(110) anti-Th3P4-type La4Bi3 surface, Bi-terminated, with La beneath
functional: r2SCAN+rVV10
work function: 3.6 eV

(210) ZrMnP surface in Pnma, #62, P-terminated, with Zr beneath
functional: r²SCAN
work function: 4.0 eV